{"compound": "180° domain wall on (010) in ferroelectric orthorhombic Pca2_1 HfO2 with H substituted for O at the wall", "system": "sign-flipped tetragonal distortion, zero polar-layer shift, Pbca-like at the wall, q = +1, defect at x = 0.25, y = 0.75, z = 0.25 of the nonpolar parent cell, 3-fold O site, areal density 1/(53 Å²) on the wall, wall migration with oxygen passing through the plane of cations", "method": "PBEsol on r2SCAN+rVV10 geometries", "remark": "not checked against measurements; uncorrected for its images' field, which can attract the wall", "energy barrier for the DW to step through the point defect, easy direction of motion [eV]": 0.759, "ΔE‡ of the domain-wall step through the defect, harder direction [eV]": 0.844, "overall energy barrier for the domain wall to pass the defect, easier direction [eV]": 0.951, "overall migration barrier of the domain wall past the defect in the harder direction [eV]": 0.952}